| compound | space group | method | average DOS within approximately ±0.2 eV of the Fermi level [states/eV per atom] | spin polarization near EF [%] | highest spin moment of any atom [μ_B] |
|---|---|---|---|---|---|
| Bi2 K1 O6 Ru1 | R3, No. 146 | r2SCAN | 0.188 | -62.18 | 1.920 |